PET-OMAD-S (machine-learned potential) gives tetragonal ordered AgIn0.5Ga0.5S2 (space group I-4, No. 82) a volume of 22.4 Å³/atom. LAK gives trigonal TiMoN2 (space group P-3m1, No. 164) a volume of 10.1 Å³/atom.